First-principles data

Crystal & Symmetry & System & Functional & Remark & Result \\
\hline
Ga-Zn-O in the amorphous phase (Ga:Zn at. ratio 1:1) & - & O vacancy holding one H (charge 0; as H on metal; the missing O was bonded to 2 Ga and 1 Zn; nearest metals Ga at 1.6 Å, Ga at 2.0 Å, Zn at 2.2 Å, Ga at 3.3 Å and Ga at 3.5 Å) & LAK on r2SCAN geometries & not checked against measurements; a learned potential made the glass; it may ionize in a larger cell; this form is never the stable one in HSE06 & square root of the second central moment of the full EPR spectrum due to In, Ga and H hyperfine interactions 153.8 mT; standard deviation of the full EPR spectrum due to In, Ga and H hyperfine splittings excluding the largest-contributing nucleus 7.4 mT; spin delocalization (participation ratio, fraction of the ~160-atom cell) 0.026 \\
I_Si in WSi$_{2}$(112) (tetragonal phase, Si termination, depth 4.4 Å) & - & - & rev-vdW-DF2 & - & I height above the topmost atoms of the clean surface -4.31 Å; off-site relaxation distance of iodine 0.10 Å; shortest I–W distance 2.61 Å; shortest I–Si distance 2.75 Å; partial charge on I from Bader analysis -0.30 e; maximum displacement of the host atoms 0.37 Å \\
Ru(0001) surface with a (2×2) quarter-monolayer oxygen overlayer at hcp sites and 11.9 subsequently adsorbed fluorine atoms per nm² & - & removal of one surface atom as RuF3(g), surface area of 1.01 nm² per cell & r2SCAN+rVV10 & not checked against measurements; a rebuilt layer, which a real surface needn't reach; an upper bound & ΔE$_{removal}$ at the most favorable site found, with any ligands drawn from the surface 4.21 eV \\
gas-phase dissociative ionization e⁻ + InCl2(Me-amd) → InCl(Me-amd) + Cl⁺ + 2 e⁻ & - & Me-amd: N,N'-dimethylacetamidinato & r2SCAN-D4//ωB97X-D3(BJ) & not checked against measurements & 0 K thermochemical threshold energy 17.00 eV \\
hydroxylated monoclinic HfO2(-111), with 2.3 terminal OH and 2.3 bridging OH per nm² & - & C atom (in C9H17HfN2O3; bonded to 3 H and N; one of 4 alike) of the adsorbed product of the step O-Hf(C5H5)(NMe2)2* + O3 → O-Hf(NMe2)2(C5H5O3)* (earlier: HfCp(NMe2)3 binds at O-H and loses NMe2 as HNMe2), coverage 0.76 per nm² & r2SCAN ΔSCF on r2SCAN+rVV10 geometries & its lab check passed, but had no case like this; the product may have lower forms & C 1s core ionization energy (relative to the vacuum level of the surface with no adsorbate, calibrated using one experimental peak) 290.06 eV \\
fluorinated α-Al$_{2}$O$_{3}$(0001) with 15.3 F/nm² & - & reaction Al(OH)2* + F* → Al vacancy + AlF(OH)2(g) at a top Al atom (originally bonded to 3 O and 3 F), surface area of 1.37 nm² per cell & r2SCAN+rVV10 & not checked against measurements & E$_{des}$ of the etch product 5.18 eV \\
AlN(10$\bar{1}$0) surface with every top-layer Al capped by one NH$_{2}$ and every top-layer N capped by one H & - & reaction N-AlMe2* + NH3 → N-AlMe(NH2)* + CH4 (co-reactant's ligand exchange; following N-H* + AlMe3 → N-AlMe2* + CH4; the grafted Al is bonded to one N and one NH2 of the surface), A = 0.93 nm² per surface cell & r2SCAN+rVV10 & - & net Bader charge of the reacting Al atom at the saddle point 2.48 e; net Bader charge of the reacting C atom at the saddle point -0.50 e; net Bader charge of the reacting N atom at the saddle point -1.43 e; net Bader charge of the reacting H atom at the saddle point 0.40 e \\
gas-phase dissociative ionization e⁻ + TaCl3(OiPr) → TaCl3 + OiPr⁺ (rearranged) + 2 e⁻ & - & - & PBE0-D3(BJ)//ωB97X-D3(BJ) & not checked against measurements; a ground state's spin is unsure & 0 K thermochemical threshold energy 10.23 eV \\
wurtzite-type AlN(0001) capacitor with C-terminated TiC(111) electrodes at zero bias & - & 8 cation layers thick, rock-salt TiC strained to match the film, abrupt interfaces, single domain & PBEsol on r2SCAN+rVV10 geometries & the same calculation in HSE06 missed its lab check & electron barrier Φ$_{e}$ at the interface with negative bound polarization charge 1.04 eV; electron SBH at the interface on the head side of the polarization vector 3.46 eV; E$_{F}$ − E$_{V}$ at the interface that the polarisation points away from 3.25 eV; hole barrier height for polarization directed toward the interface 0.83 eV \\
ZrCl$_{4}$ adsorbed on a freestanding MoS$_{2}$ monolayer with one S vacancy per 16 top-layer S sites & - & 0.72 intact molecules per nm² & ωB97M-V//r2SCAN+rVV10 & not checked against measurements & binding energy to the surface (negative if bound) -0.66 eV \\
cyclo-CH(O)CHCH$_{2}$CH$_{2}$CHCH adsorption structure on Ir(211) & - & - & optB88-vdW//rev-vdW-DF2 & the same calculation in rev-vdW-DF2 missed its lab check & ΔE$_{f}$ (vs. H$_{2}$O(g), CH$_{4}$(g), H$_{2}$(g)) 4.45 eV \\
TaI4 adsorbed on Si-terminated TaSi2(10-12) & - & - & optB88-vdW//rev-vdW-DF2 & the same calculation in rev-vdW-DF2 missed its lab check & ΔE$_{ads}$ (negative for stable adsorption) -3.58 eV; formation energy relative to Ta(s), HI(g) and H$_{2}$(g) -5.93 eV \\
a-InGaZnO$_{4}$ at a low density of 5.24 g/cm³ & - & Ga atom (bonded to 4 O at 1.81 to 1.87 Å) (the higher in coupling of 2 such), defect-free, melt-quenched sample 5 & LAK on r2SCAN geometries & such values missed their lab check; a learned potential made the glass & ⁷¹Ga NMR quadrupolar coupling parameter C_Q 14.9 MHz \\
diamond-cubic germanium & - & defect pair of a H interstitial defect and an O interstitial defect, at the measured lattice, charge +1, C2 symmetry, local vibrational mode: the highest of 5, mainly a stretch of O-H & r2SCAN meta-GGA & - & H→D isotope shift of the defect's harmonic vibrational frequency -950.6 cm-1; H/D wavenumber ratio in the harmonic approximation on deuteration of the defect 1.373; harmonic ¹⁶O → ¹⁸O isotope shift for the defect O atom -11.6 cm-1 \\
Pd2In3 & P-3m1 & (0001) top surface, current in that plane and perpendicular to [11-20], single crystal with fully diffuse surfaces & r2SCAN + a Boltzmann size-effect model & not checked against measurements; its bulk resistivity comes from a calculation that missed its lab check & resistivity of a 5 nm wide square wire at 295 K 28.5 μΩ-cm; resistivity of a 10 nm wide square wire at 295 K 18.2 μΩ-cm; resistivity of a 20 nm wide square wire at 295 K 12.8 μΩ-cm \\
FeB-type TiSi(010) / 4 atomic planes of hcp Ru(0001) / FeB-type TiSi(010) junction & - & bottom layer first, near-coincidence cell with 3, 15 and 3 surface unit cells, strain no more than 2.1%, twist angles between neighbouring crystals' close-packed directions θ$_{1}$ = 8°, θ$_{2}$ = 8° & r2SCAN meta-GGA & an idealized interface; a lower structure may exist & interlayer spacing (between the lower TiSi and the Ru) 2.08 Å; d$_{min}$(Si–Ru) between the lower TiSi and the Ru layer 2.32 Å; d$_{min}$(Ti–Ru) between the lower TiSi and the Ru layer 2.33 Å \\